Simulation summary

[binary-encounter-Bethe (BEB) theory on G0W0 levels//ωB97X-D3(BJ)] gaseous SrCp2, name: bis(cyclopentadienyl)strontium (remark: not checked against measurements): peak position of the electron-impact ionization cross section = 66 eV
[binary-encounter-Bethe (BEB) theory on G0W0 levels//ωB97X-D3(BJ)] gaseous SiCl2(OSiMe3), name: dichloro(trimethylsiloxo)silicon (remark: not checked against measurements): peak position of the electron-impact ionization cross section = 70 eV
[binary-encounter-Bethe (BEB) theory on G0W0 levels//ωB97X-D3(BJ)] gaseous SnH2(PMe3), name: dihydrido(trimethylphosphine)tin (remark: not checked against measurements): peak position of the electron-impact ionization cross section = 60 eV
[binary-encounter-Bethe (BEB) theory on G0W0 levels//ωB97X-D3(BJ)] gaseous (CH2SiH3)2, name: 1,4-disilabutane (remark: not checked against measurements): peak position of the electron-impact ionization cross section = 64 eV
[binary-encounter-Bethe (BEB) theory on G0W0 levels//ωB97X-D3(BJ)] gaseous SeOCl, name: chlorooxoselenium (remark: not checked against measurements): peak position of the electron-impact ionization cross section = 74 eV
[binary-encounter-Bethe (BEB) theory on G0W0 levels//ωB97X-D3(BJ)] gaseous SnH2Cl2, name: dichlorodihydridotin (remark: not checked against measurements): peak position of the electron-impact ionization cross section = 64 eV
[binary-encounter-Bethe (BEB) theory on G0W0 levels//ωB97X-D3(BJ)] gaseous GaH2Cl, name: chlorodihydridogallium (remark: not checked against measurements): peak position of the electron-impact ionization cross section = 70 eV
[binary-encounter-Bethe (BEB) theory on G0W0 levels//ωB97X-D3(BJ)] gaseous TeCl3, name: tellurium trichloride (remark: not checked against measurements): peak position of the electron-impact ionization cross section = 64 eV
[binary-encounter-Bethe (BEB) theory on G0W0 levels//ωB97X-D3(BJ)] gaseous MgF2, name: magnesium difluoride (remark: not checked against measurements): peak position of the electron-impact ionization cross section = 100 eV
[binary-encounter-Bethe (BEB) theory on G0W0 levels//ωB97X-D3(BJ)] gaseous AlH2(NEtMe2), name: (ethyldimethylamine)dihydridoaluminium (remark: not checked against measurements): peak position of the electron-impact ionization cross section = 66 eV
[binary-encounter-Bethe (BEB) theory on G0W0 levels//ωB97X-D3(BJ)] gaseous Sb(OEt), name: ethoxoantimony (remark: not checked against measurements): peak position of the electron-impact ionization cross section = 68 eV
[binary-encounter-Bethe (BEB) theory on G0W0 levels//ωB97X-D3(BJ)] gaseous AlMeBr2, name: dibromo(methyl)aluminium (remark: not checked against measurements): peak position of the electron-impact ionization cross section = 62 eV
[binary-encounter-Bethe (BEB) theory on Hartree-Fock orbitals with an ωB97M-V threshold] gaseous Ge(hmds)(OH), name: (bis(trimethylsilyl)amido)(hydroxo)germanium (remark: not checked against measurements): peak position of the electron-impact ionization cross section = 72 eV
[binary-encounter-Bethe (BEB) theory on G0W0 levels//ωB97X-D3(BJ)] gaseous AlMe(SH), name: methyl(sulfanyl)aluminium (remark: not checked against measurements): peak position of the electron-impact ionization cross section = 58 eV
[binary-encounter-Bethe (BEB) theory on G0W0 levels//ωB97X-D3(BJ)] gaseous AsO2Cl, name: chlorodioxoarsenic (remark: not checked against measurements): peak position of the electron-impact ionization cross section = 83 eV
[binary-encounter-Bethe (BEB) theory on G0W0 levels//ωB97X-D3(BJ)] gaseous Al(SiH3)Cl, name: chloro(silyl)aluminium (remark: not checked against measurements): peak position of the electron-impact ionization cross section = 56 eV
[binary-encounter-Bethe (BEB) theory on G0W0 levels//ωB97X-D3(BJ)] gaseous SnCl2(SMe2), name: dichloro(dimethyl sulfide)tin (remark: not checked against measurements): peak position of the electron-impact ionization cross section = 64 eV
[binary-encounter-Bethe (BEB) theory on G0W0 levels//ωB97X-D3(BJ)] gaseous SF, name: sulfur monofluoride (remark: not checked against measurements): peak position of the electron-impact ionization cross section = 82 eV
[binary-encounter-Bethe (BEB) theory on G0W0 levels//ωB97X-D3(BJ)] gaseous Sn(OH)(iPr-amd), name: (N,N'-diisopropylacetamidinato)(hydroxo)tin (remark: not checked against measurements): peak position of the electron-impact ionization cross section = 73 eV
[binary-encounter-Bethe (BEB) theory on G0W0 levels//ωB97X-D3(BJ)] gaseous PbCl, name: lead monochloride (remark: not checked against measurements; too low, as an outer core shell is left out): peak position of the electron-impact ionization cross section = 52 eV
[binary-encounter-Bethe (BEB) theory on G0W0 levels//ωB97X-D3(BJ)] gaseous AlH(NMe2)2, name: bis(dimethylamido)hydridoaluminium (remark: not checked against measurements): peak position of the electron-impact ionization cross section = 71 eV
[binary-encounter-Bethe (BEB) theory on G0W0 levels//ωB97X-D3(BJ)] gaseous Si(NH2)(OMe)3, name: aminotrimethoxysilane (remark: not checked against measurements): peak position of the electron-impact ionization cross section = 82 eV
[binary-encounter-Bethe (BEB) theory on G0W0 levels//ωB97X-D3(BJ)] gaseous SiH3(OEt), name: ethoxysilane (remark: not checked against measurements): peak position of the electron-impact ionization cross section = 74 eV
[binary-encounter-Bethe (BEB) theory on G0W0 levels//ωB97X-D3(BJ)] gaseous CH2FO, name: fluoromethoxy radical (remark: not checked against measurements): peak position of the electron-impact ionization cross section = 102 eV